{"compound": "Mo3WSe6Te2", "system": "isolated sheet", "method": "Stillinger-Weber (force field)", "mixing enthalpy ΔH_mix with respect to W2Se3Te and Mo2Se3Te in the same 2D structure [meV/atom]": -12.28}